Calculated properties

Crystal & Symmetry & Case & Functional & Remark & Result \\
\hline
Cs$_{2}$K$_{4}$I$_{5}$Br & Amm2 & - & DFT-HSE06 & - & computed band-gap energy 4.8 eV \\
BaCa$_{2}$Br$_{6}$ & P$\bar{3}$1m & (11$\bar{2}$0) surface plane, 14.7 Å thick film & DFT-HSE06 & - & ionization potential 7.8 eV \\
Ti2Nb4Co7 & R3m & - & DFT-PBEsol & - & density of states within about 0.4 eV of the Fermi energy 1.255 states/eV per atom; degree of spin polarisation around E$_{F}$ -5.40 %; largest single-site spin moment (m$_{max}$) 0.746 μ_B \\
SrRhCoO$_{6}$ & P312 & - & r2SCAN-L & - & density of states within about 0.4 eV of the Fermi energy 0.513 states/eV per atom; degree of spin polarisation around E$_{F}$ -41.46 %; largest single-site spin moment (m$_{max}$) 1.062 μ_B \\
LaScC & Pmmn & Ba-for-La substitution, substitution level 1/12 & MS-PBEl & doubtful: it includes the strain energy of another functional's geometry & substitution energy 0.8 eV \\
In$_{2}$HfO$_{5}$ & Cmcm & (001) surface plane, 5.4 Å thick film & DFT-HSE06 & - & computed minimum vertical band gap 2.882 eV \\
Mg$_{2}$LaSnGe & I4mm & (100) surface plane, 6.6 Å thick film & DFT-r2SCAN & - & work function φ 3.8 eV \\
Cd2Zn2SeTe3 & P-4m2 & Br substituting for Te (next to 4 Cd), 1 in 12 & DFT-r2SCAN & - & computed widest band gap in the vicinity of the Fermi level 1.056 eV; computed electronic gap between occupied and empty levels 0.000 eV \\
PtTe5 & Cmmm & - & DFT-HSE06 & - & density of states within about 0.2 eV of the Fermi energy 0.228 states/eV per atom \\
RhMn$_{3}$Te$_{8}$ & R$\bar{3}$m & 2D slab, number of layers: 2 & DFT-HSE06 & - & computed band-gap energy 0.0 eV \\
Y$_{8}$Ge$_{3}$PS$_{4}$ & R$\bar{3}$m & neutral P interstitial, supercell size: 32 atoms & optPBE-vdW & - & density of states within about 0.4 eV of the Fermi energy 0.255 states/eV per atom \\
Ba$_{2}$MgAsSb & - & thin (100)-oriented layer, approximately 10 Å thick, indexed in the ordered unit cell, with Sr on the outermost Ba sites & DFT-PBEsol & - & electron affinity 2.9 eV \\
Sr10TeSSe8 & Cmmm & - & SCAN+rVV10 & - & computed band-gap energy 2.5 eV \\
SrYCuS3 & P21/m & neutral S vacancy (next to 2 Sr and 3 Y), 36-atom cell & DFT-PBEsol & doubtful & net μ$_{spin}$ per cell 0.333 μ_B; largest single-site spin moment (m$_{max}$) 0.018 μ_B \\
SrAg$_{2}$Zn & R3m & (11$\bar{2}$0) surface plane, 9.1 Å thick film & r2SCAN+rVV10 & - & γ$_{surf}$ 0.9 J m⁻² \\
TiHf$_{2}$NbO$_{8}$ & Cmmm & neutral O-site vacancy (next to 2 Hf and 1 Nb), 24 atoms per supercell, pure elements as reference & AM05 & doubtful: it includes the strain energy of another functional's geometry & formation energy E$_{f}$ 6.6 eV \\